Calculated properties

When the reaction GeH2(g) + Cl* → GeH2Cl* (insertion in a surface bond) at a surface Si atom that is rebonded to a step on stepped Si(001)-2x1:Cl surface, SB steps, rebonded edge structure (4.73 nm² cell) is calculated with RPBE//r²SCAN+rVV10 (remark: not checked against measurements), the ΔE‡ (from the adsorbed state) is 1.06 eV, the ΔETS with reactants at infinite separation as reference is 0.58 eV and the activation energy for the back reaction is 1.91 eV.

When the adsorbed product of the step O-Hf(OEt)3* + H2O → O-Hf(OH)(OEt)2* + EtOH (earlier: Hf(OEt)4 monomer binds at O-H and loses OEt as EtOH) on SiO2(101) (α-cristobalite, single SiOH: 4.9 nm⁻²) (coverage 0.61 per nm²) is calculated with r²SCAN on r²SCAN+rVV10 geometries (remark: the product may have lower forms), the change in vacuum level on adsorption (after minus before) is -0.46 eV.

When V_O near the HfO2/Si(001) interface (3.8 Å into the amorphous HfO2 from interface 1, the upper (001) face of Si against HfO2, at a site bonded to 4 Hf) is calculated with DFT (r2SCAN) (remark: one site in one model; one charge is only metastable; the same calculation in HSE06 missed its lab check), the thermodynamic charge-state transition energy (+1/0) from the top of the silicon valence band is 1.57 eV.

We ran ωB97X-D3(BJ) on gaseous HfCp2(OMe)2⁻ (doublet, anion of: bis(cyclopentadienyl)dimethoxohafnium) (remark: more diffuse functions might bind the anion more; the ion is at best metastable) and found that its Hf Hirshfeld charge is 0.53 e, its least positive Hirshfeld charge on one cyclopentadienyl ligand is -0.38 e, its most positive Hirshfeld charge on one cyclopentadienyl ligand is -0.37 e, its minimum q_Hirshfeld among the OMe ligands is -0.40 e, its max q_Hirshfeld(OMe ligand) is -0.37 e and its Hirshfeld spin population ρ_spin(Hf) is 0.45.

We ran r²SCAN+rVV10//rev-vdW-DF2 on the reaction H2O* + Cl* → HCl* + OH* on the Mo(321) surface (remark: the same calculation in rev-vdW-DF2 missed its lab check) and found that its activation energy relative to the separately adsorbed reactants is 1.10 eV.

We ran DFT (PBEsol) on N solute at the Ru(0001)∥bcc-Ta(110) CSL interface (one solute atom per 0.76 nm², matched at 6:5 surface cells, rotated by 19.5°, Ta strained by 0.2% and -1.8%) (remark: not checked against measurements; an idealized interface, with no sites tried inside the Ta) and found that its E_seg at the most stable segregation site, relative to an interstitial site in bulk Ru (negative if bound) is -3.61 eV.

When gaseous GaBr3(PMe3) (name: tribromo(trimethylphosphine)gallium) is calculated with ωB97X-D3(BJ), the Ga Hirshfeld charge is 0.27 e, the Hirshfeld charge on each Br atom is -0.24 e and the Hirshfeld charge on the trimethylphosphine ligand is 0.45 e.

We ran DFT (r2SCAN) on oxygen vacancy with 2 incorporated chlorine atoms near the interface of amorphous Al2O3 on amorphous InGaZnO4 (0.2 Å into the amorphous InGaZnO4 from interface 1) (remark: one site in one model; shallow levels aren't counted) and found that its preferred charge state for a Fermi level at the valence band top of amorphous InGaZnO4 is 2 e and its stable charge state at the CBM of amorphous InGaZnO4 is 0.00 e.

We ran RPBE//r²SCAN+rVV10 on the reaction H2 → H* + H* (dissociative adsorption) on W(110) clean surface (1.13 nm² cell) (remark: r2SCAN+rVV10 missed its lab check on barriers) and found that its ΔE‡ (from the adsorbed state) is 0.05 eV, its ΔETS with reactants at infinite separation as reference is -0.17 eV and its activation energy for the back reaction is 1.05 eV.

When the gas-phase abstraction Ni(EtCp)2 + OH → Ni(cyclo[C(CHCH3)CHCHCHCH])(EtCp) + H2O is calculated with ωB97X-D3(BJ), the bond length r(C–H) (reactant 1, reacting bond) is 1.10 Å, the Mayer bond order in reactant 1 of the C–H bond involved in the reaction is 0.94, the Hirshfeld charge q_Ni in reactant 1 is 0.22 e and the Hirshfeld partial charge on C at the reaction center of the first reactant is -0.07 e.

When a hydroxyl's O at interstitial H (charge +1) in amorphous InGaZnO4 of low density (5.24 g/cm³) is calculated with LAK with a full core hole on r²SCAN geometries (remark: such values missed their lab check; a learned potential made the glass; some sites aren't minima in HSE06; some sites include a lasting rearrangement of the glass), the photon energy at which the O K-edge absorption cross-section rises to 0.25 Mb (mean of 16 sites, 1 eV broadening, calibrated on the experimental ZnO peak) is 533.39 eV, the oxygen K-edge X-ray absorption threshold, lowest of 16 sites, taken where the cross section reaches 0.25 Mb with 1 eV broadening and calibration against the measured peak of ZnO is 532.70 eV, the maximum O K-edge absorption onset over 16 sites (cross-section threshold 0.25 Mb, 1 eV broadening, calibrated to the measured ZnO peak) is 533.97 eV, the standard deviation (1σ) of the O K-edge absorption onset over 16 sites is 0.37 eV, the photon energy at which the O K-edge cross-section first reaches 0.25 Mb, averaged over the 3 sites bonded to 1 Ga and 1 Zn (1 eV broadening, calibrated to the measured ZnO peak) is 533.73 eV and the photon energy at which the O K-edge cross-section first reaches 0.25 Mb, averaged over the 3 sites bonded to 2 In and 1 Zn (1 eV broadening, calibrated to the measured ZnO peak) is 533.33 eV.

When the reaction 1/2 S2(g) → S(surface) on aluminum (111) surface, bare before adsorption, with 10.9 × 10¹⁴ S atoms/cm² adsorbed (0.83 nm² cell) is calculated with RPBE//r²SCAN+rVV10 (remark: r2SCAN+rVV10 missed its lab check; a rebuilt layer, which a real surface needn't reach), the average reaction energy from zero to this coverage is -2.06 eV and the average reaction energy from 7.3 per nm² to this coverage is -2.11 eV.

When a 6-atom Cu cluster on monolayer MoTe2 (lowest form found, unreacted with the surface) is calculated with DFT (PBEsol) (remark: the same calculation in r2SCAN+rVV10 missed its lab check), the island binding energy per atom with respect to well-separated adatoms (> 0 if bound) is 0.95 eV, the formation energy per atom relative to the bulk metal is 1.38 eV, the binding energy per atom relative to free atoms (positive = bound) is 2.69 eV, the energy to split into supported clusters of 4 and 2 atoms is 2.34 eV and the energy to split into supported clusters of 3 and 3 atoms is 2.54 eV.

We ran ωB97M-V/SMD//B3LYP-D4 on the oxidation of the Si–Si bond in the silicon cluster model SiF3–SiH3 by aqueous peracetic acid (3 further explicit waters, etchant at 1 mol/L, multistep oxidation) (remark: this method missed its lab check) and found that its electronic energy of the pre-reaction complex with respect to the separated reactants is -31.7 kJ/mol, its electronic energy of the first transition structure (Si–O formation accompanied by H transfer) measured from the reactants at infinite separation is -17.0 kJ/mol, its relative electronic energy of the adduct intermediate (separated reactants set to zero) is -34.5 kJ/mol, its electronic energy of the second transition state relative to the separated reactants (Si-O forms, Si-Si breaks, O-O breaks and H transfer) is -5.1 kJ/mol and its ΔE_elec of the product complex vs. separated reactants is -592.6 kJ/mol.

We ran a mean-field microkinetic model on rev-vdW-DF2 (worse than guessing on published processes) on the Rh(η4-C4H6)Cp/purge/(CH3)3CNH2/purge sequence for thermal ALD of Rh on Rh(111) (doses: 10 Pa for 2 s then 100 Pa for 10 s, with 5 s purges) (remark: this model missed its lab check; the precursor already loosens a ligand as it lands; the model has no sink for the precursor's carbon, so any that stays limits growth; no growth of Rh, with solid C favoured; that may be false, as this functional puts deposition too far uphill) and found that its net number of Rh atoms deposited per unit area per cycle at 100 °C is 0.00 atoms/nm², its net number of Rh atoms deposited per unit area per cycle at 200 °C is 0.00 atoms/nm² and its net number of Rh atoms deposited per unit area per cycle at 300 °C is 0.00 atoms/nm².

We ran optB88-vdW//r²SCAN+rVV10 on the reaction [C2H5O]* + Hf(OtBu)4 → OtBu* + [C2H5O]Hf(OtBu)3 (Hf(OtBu)4 = tetrakis(tert-butoxo)hafnium) at a full inhibitor layer of ethanol (bound by EtOH → C2H5O* + ½ H2; 5.7 per nm²), less one molecule per cell, on clean Ru(0001) surface (1.57 nm² cell) (remark: not checked against measurements) and found that its final-state energy with products adsorbed, relative to reactants at infinite separation is -0.05 eV.

When rutile TiO2 with 1 Mg for Ti and 1 interstitial Mg in 8 formula units (lowest arrangement found, stress-free, space group P1) is calculated with DFT (PBEsol) (remark: not checked against measurements), the frequency of the lowest optical mode at Γ in the 25-atom cell without LO-TO splitting is 102 cm⁻¹ and the frequency of the highest zone-center optical mode (25 atoms per cell, no LO/TO splitting) is 833 cm⁻¹.

When the reaction SiCl2N(CH3)2* → N(CH3)2* + SiCl2* on Si/Ti-terminated C54-TiSi2(131) (axes a < b < c) is calculated with rev-vdW-DF2 (remark: this method missed its lab check), the activation barrier relative to the adsorbed reactant is 1.00 eV.

We ran DFT (PBEsol) on wz-GaN:Zn,Si with 16.7% Zn and 16.7% Si as percentages of all cation sites (stress-free, one quasi-random Ga32Zn8Si8N48 cell, lowest unconstrained path found for polarization reversal in 48 formula units) (remark: not checked against measurements) and found that its ferroelectric switching barrier is 106.8 meV per formula unit.

We ran binary-encounter-Bethe (BEB) theory on Hartree-Fock orbitals with an ωB97M-V threshold on gaseous W(CO)(N2) (name: carbonyl(dinitrogen)tungsten) (remark: not checked against measurements; Hartree-Fock's electronic state may differ from DFT's; a ground state's spin is unsure) and found that its electron-impact TICS at 8 eV is 0.229 Å², its electron-impact TICS at 10 eV is 0.826 Å², its electron-impact TICS at 12 eV is 1.82 Å², its electron-impact TICS at 15 eV is 3.09 Å², its electron-impact TICS at 20 eV is 5.11 Å² and its electron-impact TICS at 30 eV is 8.25 Å².

When an O atom (bonded to 4 In; 2.94 Å from the defect) at an O vacancy (charge 0; the missing O was bonded to 2 In and 1 Ga; nearest metals In at 1.7 Å, In at 1.9 Å, Ga at 2.3 Å, In at 3.3 Å and In at 3.7 Å) in a-In–Ga–Zn–O with cation ratio In:Ga:Zn = 3:1:2 is calculated with DFT (r2SCAN) (remark: not checked against measurements; a learned potential made the glass; it may ionize in a larger cell; with the core hole its sign may differ), the initial-state chemical shift of the O 1s binding energy from its mean in the defect-free film is -0.30 eV and the defect-induced initial-state shift in the O 1s binding energy of the same atom is 0.00 eV.

We ran hybrid DFT (HSE06) on silicon-site titanium (Ti_Si) in 4H-CSi [P6_3mc] (4H polytype, charge -1, spin 1/2, on the quasi-cubic site of Si, about C1 symmetry, nucleus: Si with 4 C at 1.83 to 1.90 Å, 3.15 Å from the atom with the most spin) (remark: not fully relaxed; sensitive to the k-mesh; the isotropic part lacks core polarization) and found that its ²⁹Si principal hyperfine coupling constant (smallest in magnitude) is -19.7 MHz, its intermediate-magnitude principal value of the ²⁹Si hyperfine tensor is -20.2 MHz and its largest-magnitude principal value of the ²⁹Si hyperfine tensor is -23.5 MHz.

When Be-substituted ZnO in the layered hexagonal phase, kept flat, with Be at 33.3% cation-site occupancy (stress-free, one quasi-random Zn32Be16O48 cell) is calculated with DFT (PBEsol) (remark: not checked against measurements), the a is 3.150 Å and the lattice constant c is 4.714 Å.

We ran LAK on r²SCAN geometries on a Ga atom (bonded to 4 O; 3.17 Å from the defect) at an O vacancy holding one H (charge -1; as H on metal; the missing O was bonded to 2 In and 1 Ga; nearest metals In at 1.8 Å, In at 2.2 Å, Ga at 2.9 Å, Ga at 3.2 Å and Ga at 3.2 Å) in In-Ga-O in the amorphous phase (In:Ga at. ratio 2:1) (remark: such values missed their lab check; a learned potential made the glass; it may ionize in a larger cell; metals trap two of the electrons, and in HSE06 such forms are almost never as stable as charge +1) and found that its ⁷¹Ga quadrupole coupling C_Q (eQV_zz/h) is 27.1 MHz.

We ran r²SCAN+rVV10 on the reaction O-H* + SnI4 → O-SnI3* + HI (first ligand exchange) on hydroxylated rutile SnO2(110) with terminal OH at 4.7 nm⁻² and bridging OH at 4.7 nm⁻² (1.29 nm² cell) (remark: this method missed its lab check on barriers; a higher saddle may lie on the way; no saddle was found; other bonds change too; sensitive to the slab's thickness) and found that its ΔE‡ (from the adsorbed state) is 1.13 eV.

When gaseous Hf(OB(OSiH3)2)(CH3)2Cp is calculated with ωB97X-D3(BJ), the permanent electric dipole moment (μ) is 2.47 D.

When the ring species cyclo[CH2CH2CH2CH2CH2] adsorbed on Si-terminated PtSi(011), axes ordered b < a < c is calculated with detailed balance with unit sticking on r²SCAN+rVV10//rev-vdW-DF2 (remark: the same calculation in rev-vdW-DF2 missed its lab check on binding energies), the log₁₀ of the desorption rate coefficient in s⁻¹ at 200 °C is 11.2, the log₁₀ of the desorption rate coefficient in s⁻¹ at 300 °C is 11.9 and the log₁₀ of the desorption rate coefficient in s⁻¹ at 400 °C is 12.4.

We ran DFT (PBEsol) on S randomly substituted for N in HfN [Fm-3m] (2.9 per 100 lattice sites, or 6% of the N sites) and found that its mass per unit volume is 13.8 g/cc and its volume change relative to the perfect crystal with the same number of lattice sites (uncertainty at least 0.5 percentage points) is 2.6 %.

We ran DFT-LDA on tetragonal (P42/nmc) ZrO2 with Al on 6.25% of the cation sites and compensating vacancies on 1.56% of the O sites (clamped to the polar phase's (111) plane at 0% biaxial strain, in its own lowest orientation, one quasi-random Zr30Al2O63 cell) (remark: the same calculation in r2SCAN+rVV10 missed its lab check) and found that its relative energy with respect to the ferroelectric Pca2_1 film is -9.7 meV per formula unit.

When the reaction Si-Si + H2 → Si-H + H-Si of one molecule with one Si-Si bond in H12Si108 model of a-Si:H with 10% H (at one 2.37 Å bond picked for a low transition state, with the attacked Si bonded to 4 Si, and the leaving Si to 4 Si at angles of 84°, 121° and 131° to the bond) is calculated with PBE0-D3(BJ) on r²SCAN+rVV10 geometries (remark: not checked against measurements; a learned potential made the glass; some cells of the glass have a lower form), the E(pre-reaction complex) − E(empty glass) − E(free molecule) is 0.09 eV.

We ran a collision-limit estimate on CCSD(T)//PBE0-D3(BJ) on the gas-phase reaction VCl3Br → VCl3 + Br (remark: not checked against measurements; the program warned about an electronic state) and found that its upper limit of log10 k∞ (k∞ in s⁻¹) at 200 °C is -11.5, its upper limit of log10 k∞ (k∞ in s⁻¹) at 300 °C is -6.6 and its upper limit of log10 k∞ (k∞ in s⁻¹) at 400 °C is -3.1.

We ran DFT (r2SCAN) on an SnS-type monolayer of GeSe (at +4% biaxial strain, in a form with no polar shift, on the polar form's lattice) (remark: not checked against measurements) and found that its energy difference ΔE relative to the polar phase is 927.83 meV per 4-atom cell.